[DFT-r2SCAN] Sr3IrO6 in R-3c: magnetic moment per atom = 0.00 Bohr magnetons per atom
[DFT-r2SCAN] orthorhombic Ni₄Pd₄ScSn₈Zr₇ in Imm2: magnetic moment per atom = 0.00 Bohr magnetons per atom
[DFT-r2SCAN] monoclinic F₈SbSc in C2/m: magnetic moment per atom = 0.00 Bohr magnetons per atom
[DFT-r2SCAN] Hf5Ti2Sn2N6 in P-6m2: magnetic moment per atom = 0.00 Bohr magnetons per atom